Computed values

Calculations on Ge₁₈.₅Se₆₆.₅Si₁₅ glass with HSE (remark: a learned potential made the glass) yield a calculated band gap Eg excluding band-tail states of 2.56 eV.
Calculations on Ge₇S₈₀Si₁₃ glass with HSE (remark: a learned potential made the glass) yield a calculated band gap Eg excluding band-tail states of 3.24 eV.
With HSE, we obtain for Ge₂₁Se₅₉.₂Te₁₉.₈ glass (remark: a learned potential made the glass) a calculated band gap Eg excluding band-tail states of 2.04 eV.
With HSE, we obtain for amorphous Si15Ga12Te73 (remark: a learned potential made the glass) a calculated band gap Eg excluding band-tail states of 1.35 eV.